{"compound": "ZrTiO4", "space_group": "C2/m", "system": "(110) surface, 7.3 Å film", "method": "PW91", "valence band maximum below the vacuum level [eV]": 7.20}
{"compound": "Li2AgF6", "space_group": "P42/mnm", "system": "(1 0 0) face, film 7.1 angstroms in thickness", "method": "GGA-PBEsol", "electronic DOS in a window of about ±0.2 eV centered on the Fermi energy [states/eV per atom]": 0.361}
{"compound": "TiMoS3Se", "space_group": "P3m1", "method": "rev-vdW-DF2", "a-axis length [angstrom]": 3.274, "c [angstrom]": 24.59}
{"compound": "NiAs-type MgTe", "space_group": "P63/mmc", "system": "Bi substituting for Te, 1 in 24", "method": "r²SCAN", "substitutional energy [eV]": 2.63}
{"compound": "GaAlSb2", "space_group": "R3m", "system": "(11-20) surface, 8.7 Å film", "method": "GGA-PBEsol", "surface formation energy [J m⁻²]": 0.59}
{"compound": "K2MoO4 (potassium molybdate)", "space_group": "P-1", "system": "Ba dopant on a K site (site 2 of 2), sublattice concentration 1/8", "method": "r²SCAN", "a-axis length [angstrom]": 6.091, "b-axis lattice constant [angstrom]": 6.923, "c [angstrom]": 7.473, "doped-site bond distance d_avg, averaged over the 6 nearest neighbours [angstrom]": 2.731, "volumetric strain based on volume per atom [%]": 0.813}
{"compound": "r-boron nitride", "system": "2D form, number of layers: 4", "method": "LDA", "cleaving energy [J m⁻²]": 0.16}
{"compound": "BiClF2", "space_group": "P4/mmm", "method": "GGA-PBE", "remark": "doubtful: the cell and its end members may not have kept one structure", "energy of mixing ΔE_mix (reference states: BiF3 and BiCl3, both in space group Pm-3m) [meV per atom]": -1.085}
{"compound": "W3MoS8", "space_group": "Imm2", "system": "Fe dopant on a Mo site, sublattice concentration 1/4", "method": "PBE+D3(BJ)", "net spin magnetisation per cell [μB]": 2, "largest atomic spin magnetic moment [μB]": 1.154}
{"compound": "C11b niobium disilicide", "method": "GGA-PBEsol", "electronic DOS in a window of about ±0.4 eV centered on the Fermi energy [states/eV per atom]": 0.341}
{"compound": "Ge3BrI5", "space_group": "P3m1", "system": "neutral vacancy on the Ge sublattice (site 3 of 3), simulation box of 36 atoms", "method": "rVV10", "remark": "doubtful: the moment doesn't fit the electron count, so bands are partly filled on this k-mesh", "net spin magnetisation per cell [μB]": 1.078, "largest atomic spin magnetic moment [μB]": 0.088}
{"compound": "CoPd", "space_group": "P-6m2", "system": "(11-20) face, film 8.0 angstroms in thickness", "method": "GGA-PBEsol", "average nearest-neighbor distance [angstrom]": 2.420, "distance between the top and bottom atomic planes of the slab [angstrom]": 6.840, "shortest interatomic distance [angstrom]": 2.307}